{"compound": "W deposition on an W(110) substrate by thermal ALD with sequential exposures to WOF₄ and then B₂H₆", "system": "doses: 10 Pa for 2 s then 100 Pa for 10 s, with 5 s purges", "method": "a mean-field microkinetic model on rev-vdW-DF2 (worse than guessing on published processes)", "remark": "this model missed its lab check; saturation is unsure, as dense layers rebuild the surface; by-products leave only because the model's crowding weakens their binding; self-limited growth", "net W growth per cycle (300 °C) [atoms/nm²]": 12, "net W growth per cycle (400 °C) [atoms/nm²]": 12}